Computed values

HSE06 hybrid DFT predicts that CuMg2GaS4 (I-42m) has an E_f of -1.14 eV per atom.